## slab model of the monoclinic Hf₀.₅Zr₀.₅O₂ (100) surface (P21/c, free-standing, 6 cation layers), ordering: alternating Hf/Zr planes, surface substitution: O → 2 F, substitutions per face per cell: 1, cell area: 27 Å²
r2SCAN+rVV10 results
remark: not checked against measurements
mean bond length of F bound to 1 cation (at the face with the higher vacuum level): 1.91 Å
mean Bader charge of F bound to 1 cation (at the face with the higher vacuum level): -0.69 e
average M–F_2c bond length at the higher-vacuum-level surface: 2.09 Å
average Bader charge of F bonded to 2 cations at the surface with the higher vacuum level: -0.73 e
average M–O_2c bond length at the higher-vacuum-level surface: 1.95 Å
average Bader charge of O bonded to 2 cations at the surface with the higher vacuum level: -1.17 e